## La2YPt9 intermetallic in R-3m, rhombohedral
DFT-r2SCAN results
La 5d PDOS per atom integrated over occupied states: 2.2
centroid of the occupied La 5d PDOS (E_F = 0): -3.44 eV
La 4f PDOS per atom integrated over occupied states: 0.2
centroid of the occupied La 4f PDOS (E_F = 0): -2.54 eV
Y 4d PDOS per atom integrated over occupied states: 1.8
centroid of the occupied Y 4d PDOS (E_F = 0): -3.10 eV

## TlCaLaBr6 in P-31c
r2SCAN+rVV10 results
Tl 6s PDOS per atom integrated over occupied states: 2.0
centre of gravity of the occupied Tl 6s states with respect to the top of the valence band: -3.28 eV
Tl 6p PDOS per atom integrated over occupied states: 0.8
La 5d PDOS per atom integrated over occupied states: 1.6
La 4f PDOS per atom integrated over occupied states: 0.2
centre of gravity of the occupied La 4f states with respect to the top of the valence band: -1.29 eV

## PuCdSb2 (plutonium cadmium antimonide) in P4/nmm, tetragonal
r2SCAN+rVV10 results
Pu 6d PDOS per atom integrated over occupied states: 2.6
Pu 5f PDOS per atom integrated over occupied states: 5.6
centroid of the occupied Pu 5f PDOS (E_F = 0): -0.79 eV
Cd 4d PDOS per atom integrated over occupied states: 10
centroid of the occupied Cd 4d PDOS (E_F = 0): -9.92 eV
Sb 5s PDOS per atom integrated over occupied states: 1.5

## Mg2HfZr4 intermetallic in Cmmm, orthorhombic
DFT-r2SCAN results
Hf 5d PDOS per atom integrated over occupied states: 3.0
centroid of the occupied Hf 5d PDOS (E_F = 0): -1.50 eV
Zr 4d PDOS per atom integrated over occupied states: 3.2
centroid of the occupied Zr 4d PDOS (E_F = 0): -1.39 eV

## Ba5Bi2O2 in C2/m
r2SCAN+rVV10 results
O 2p PDOS per atom integrated over occupied states: 5.3
centre of gravity of the occupied O 2p states with respect to the top of the valence band: -2.75 eV

## K3Sr(BO3)2 in P-3m1, trigonal
DFT-r2SCAN results
K 3p PDOS per atom integrated over occupied states: 6.0
centroid of the occupied K 3p PDOS (E_F = 0): -12.51 eV
B 2p PDOS per atom integrated over occupied states: 1.0
centroid of the occupied B 2p PDOS (E_F = 0): -3.97 eV
O 2p PDOS per atom integrated over occupied states: 5.0
centroid of the occupied O 2p PDOS (E_F = 0): -2.43 eV

## EuMgRuH6 (europium magnesium ruthenium hydride) in F-43m, cubic
DFT-r2SCAN results
H 1s PDOS per atom integrated over occupied states: 1.2
centre of gravity of the occupied H 1s states with respect to the top of the valence band: -5.71 eV

## La2Au3GaGe4 (lanthanum gold gallium germanide) in P-4m2, tetragonal
DFT-r2SCAN results
La 5d PDOS per atom integrated over occupied states: 2.1
centroid of the occupied La 5d PDOS (E_F = 0): -3.01 eV
La 4f PDOS per atom integrated over occupied states: 0.2
centroid of the occupied La 4f PDOS (E_F = 0): -1.86 eV
Au 5d PDOS per atom integrated over occupied states: 9.5
centroid of the occupied Au 5d PDOS (E_F = 0): -5.69 eV

## NpIr2P2 (neptunium iridium phosphide) in P4/nmm, tetragonal
DFT-r2SCAN results
Np 6d PDOS per atom integrated over occupied states: 2.6
centroid of the occupied Np 6d PDOS (E_F = 0): -3.77 eV
Np 5f PDOS per atom integrated over occupied states: 4.2
centroid of the occupied Np 5f PDOS (E_F = 0): -0.79 eV
Ir 5d PDOS per atom integrated over occupied states: 7.8
centroid of the occupied Ir 5d PDOS (E_F = 0): -3.89 eV

## Ba5La3Se8 (barium lanthanum selenide) in R-3m, rhombohedral
r2SCAN+rVV10 results
Ba 5p PDOS per atom integrated over occupied states: 6.0
centroid of the occupied Ba 5p PDOS (E_F = 0): -14.34 eV
La 5d PDOS per atom integrated over occupied states: 2.0
La 4f PDOS per atom integrated over occupied states: 0.2
centroid of the occupied La 4f PDOS (E_F = 0): -2.94 eV
Se 4p PDOS per atom integrated over occupied states: 5.0

## SrPd3Tl2 intermetallic in P6/mmm, hexagonal
DFT-r2SCAN results
Pd 4d PDOS per atom integrated over occupied states: 9.4
centroid of the occupied Pd 4d PDOS (E_F = 0): -2.79 eV
Tl 6s PDOS per atom integrated over occupied states: 1.4
centroid of the occupied Tl 6s PDOS (E_F = 0): -7.20 eV
Tl 6p PDOS per atom integrated over occupied states: 2.2
centroid of the occupied Tl 6p PDOS (E_F = 0): -2.81 eV

## YGa2Sb (yttrium gallium antimonide) in P4/mmm, tetragonal
DFT-r2SCAN results
Y 4d PDOS per atom integrated over occupied states: 2.3
centroid of the occupied Y 4d PDOS (E_F = 0): -2.99 eV
Ga 4s PDOS per atom integrated over occupied states: 1.3
centroid of the occupied Ga 4s PDOS (E_F = 0): -5.56 eV
Ga 4p PDOS per atom integrated over occupied states: 1.9
centroid of the occupied Ga 4p PDOS (E_F = 0): -3.44 eV

## YRh2Ga2 intermetallic in P4/nmm, tetragonal
DFT-r2SCAN results
Ga 4p PDOS per atom integrated over occupied states: 2.1
centroid of the occupied Ga 4p PDOS (E_F = 0): -3.17 eV

## KNa2CrO4 (potassium sodium chromium oxide) in I222, orthorhombic
r2SCAN+U results
K 3p PDOS per atom integrated over occupied states: 6.0
centre of gravity of the occupied K 3p states with respect to the top of the valence band: -13.89 eV
Cr 3d PDOS per atom integrated over occupied states: 3.9
centre of gravity of the occupied Cr 3d states with respect to the top of the valence band: -4.98 eV
O 2p PDOS per atom integrated over occupied states: 5.0
centre of gravity of the occupied O 2p states with respect to the top of the valence band: -3.85 eV

## Pd6GaTe in P4/mmm
DFT-r2SCAN results
Pd 4d PDOS per atom integrated over occupied states: 9.3
centroid of the occupied Pd 4d PDOS (E_F = 0): -2.81 eV
Ga 4s PDOS per atom integrated over occupied states: 1.2
centroid of the occupied Ga 4s PDOS (E_F = 0): -6.64 eV
Ga 4p PDOS per atom integrated over occupied states: 1.9
centroid of the occupied Ga 4p PDOS (E_F = 0): -4.03 eV

## Y2MgIr5B2 (yttrium magnesium iridium boride) in P4/mbm, tetragonal
DFT-r2SCAN results
Y 4d PDOS per atom integrated over occupied states: 2.2
centroid of the occupied Y 4d PDOS (E_F = 0): -3.23 eV
Ir 5d PDOS per atom integrated over occupied states: 8.0
centroid of the occupied Ir 5d PDOS (E_F = 0): -3.08 eV
B 2p PDOS per atom integrated over occupied states: 2.5
centroid of the occupied B 2p PDOS (E_F = 0): -4.88 eV